First-principles data

According to PET-OMat-S (machine-learned potential), double perovskite TbNaCs₂Cl₆ has a longitudinal speed of sound in a polycrystal of 3.111 km/s, a transverse speed of sound in a polycrystal of 1.778 km/s and an elastic Debye temperature of 184.1 K.
At the PBEsol level, Pt₆CrY (P4/mmm, tetragonal) shows a longitudinal speed of sound in a polycrystal of 4.372 km/s, a transverse speed of sound in a polycrystal of 2.189 km/s and an elastic Debye temperature of 292.4 K.
At the r2SCAN level, CaCoNiGe2 (I-4m2) shows a longitudinal speed of sound in a polycrystal of 5.279 km/s, a transverse speed of sound in a polycrystal of 3.039 km/s and an elastic Debye temperature of 396.1 K.
According to CHGNet 0.3.0 (machine-learned potential), Ni₇LaO₁₂ (Im-3, cubic) has a longitudinal speed of sound in a polycrystal of 5.394 km/s, a transverse speed of sound in a polycrystal of 2.134 km/s and an elastic Debye temperature of 336.5 K.
According to PBEsol, Hf3Fe2Ni (I4/mmm) (I4/mmm order with 67% unlike pairs) has a longitudinal speed of sound in a polycrystal of 4.541 km/s, a transverse speed of sound in a polycrystal of 2.248 km/s and an elastic Debye temperature of 304.1 K.
At the PET-OMat-S (machine-learned potential) level, Sn₂Rh (Fm-3m, cubic) shows a longitudinal speed of sound in a polycrystal of 3.776 km/s, a transverse speed of sound in a polycrystal of 1.410 km/s and an elastic Debye temperature of 170.2 K.
According to PET-OMat-S (machine-learned potential), Ti4GaS8 (F-43m) has a longitudinal speed of sound in a polycrystal of 5.375 km/s, a transverse speed of sound in a polycrystal of 2.919 km/s and an elastic Debye temperature of 361.2 K.
At the PET-OMat-S (machine-learned potential) level, Rh₃SnTa₁₂ (Fm-3, cubic) shows a longitudinal speed of sound in a polycrystal of 4.583 km/s, a transverse speed of sound in a polycrystal of 2.419 km/s and an elastic Debye temperature of 309.7 K.
At the PBEsol level, CuFe₂Ca₂ (Immm, orthorhombic) (remark: not the ground state) shows a longitudinal speed of sound in a polycrystal of 4.630 km/s, a transverse speed of sound in a polycrystal of 2.678 km/s and an elastic Debye temperature of 330.9 K.
According to SevenNet-0 (machine-learned potential), Zn3CuSe4 (P-43m) has a longitudinal speed of sound in a polycrystal of 3.966 km/s, a transverse speed of sound in a polycrystal of 1.789 km/s and an elastic Debye temperature of 211.0 K.
According to SevenNet-0 (machine-learned potential), Cu₃BeTe₄ (P-43m, cubic) has a longitudinal speed of sound in a polycrystal of 3.261 km/s, a transverse speed of sound in a polycrystal of 0.747 km/s and an elastic Debye temperature of 87.16 K.
According to SevenNet-l3i5 (machine-learned potential), Al₁₂Cr (Im-3, cubic) has a longitudinal speed of sound in a polycrystal of 6.727 km/s, a transverse speed of sound in a polycrystal of 3.242 km/s and an elastic Debye temperature of 429.1 K.
According to PBEsol, half-Heusler InLiSi has a longitudinal speed of sound in a polycrystal of 5.191 km/s, a transverse speed of sound in a polycrystal of 3.204 km/s and an elastic Debye temperature of 388.8 K.
According to MACE-MPA-0 (machine-learned potential), Ru₁₁Si₅ (Pm-3m, cubic) (remark: doubtful: the cell is unstable against strain in DFT) has a longitudinal speed of sound in a polycrystal of 5.722 km/s, a transverse speed of sound in a polycrystal of 1.851 km/s and an elastic Debye temperature of 264.9 K.
At the PBEsol level, TiFePd2 (I4/mmm) shows a longitudinal speed of sound in a polycrystal of 5.719 km/s, a transverse speed of sound in a polycrystal of 3.072 km/s and an elastic Debye temperature of 425.2 K.
According to PBEsol, InFe₂Si (P4/mmm, tetragonal) (with the lattice vectors of Fe₂AlSi) has a longitudinal speed of sound in a polycrystal of 7.636 km/s, a transverse speed of sound in a polycrystal of 3.995 km/s and an elastic Debye temperature of 602.6 K.